Calculations on a C atom (bonded to 2 H, C and Zn; C-C 1.53 Å, C-Zn 1.92 Å) of intact adsorbed ZnEt2 on fluorinated monoclinic HfO2(-111), with 18.3 F per nm² (coverage 0.76 per nm²) with r2SCAN+rVV10 (remark: the surface is metastable, as it has a lower form; a bond of the surface opens) yield a shortest bond length C-H of 1.09 Å, a longest bond length C-H of 1.10 Å and a height above the adsorbate-free surface's top heavy atom of 2.6 Å.